We ran DFT-HSE06 on a Cu_Ge center in Ge-I (at the measured lattice, charge -2, spin 1/2, about Cs symmetry, nucleus: Ge with 4 Ge at 2.44 to 2.46 Å, 6.0 Å from the atom with the most spin) (remark: probably depends on the cell's size; sensitive to the k-mesh; the isotropic part lacks core polarization) and found that its smallest-magnitude principal value of the ⁷³Ge hyperfine tensor is -4.07 MHz, its ⁷³Ge A-tensor principal component (second largest in magnitude) is -4.11 MHz and its principal ⁷³Ge HFCC of greatest magnitude is -7.30 MHz.